| Crystal | Space group | System | Method | Isomer shift against InSb (Sb) [mm/s] | Quadrupole coupling (Sb) [mm/s] | Field gradient Vzz (Sb) [×10²¹ V/m²] | Field gradient's asymmetry (Sb) |
|---|---|---|---|---|---|---|---|
| HfZrBiSb | P-6m2 | 121Sb Mössbauer spectrum | r2SCAN+rVV10 | 1.96 | -1.50 | 3.41 | 0.00 |
| Cs2SrYbSb2 | P-4m2 | 121Sb Mössbauer spectrum | r2SCAN+rVV10 | 1.23 | 3.02 | -6.88 | 0.12 |
| Pd2Cu2Sb | R-3m | 121Sb Mössbauer spectrum | DFT-r2SCAN | 1.40 | -3.21 | 7.31 | 0.00 |
| Zr2CSb | R-3m | 121Sb Mössbauer spectrum | DFT-r2SCAN | 0.20 | 9.43 | -21.5 | 0.00 |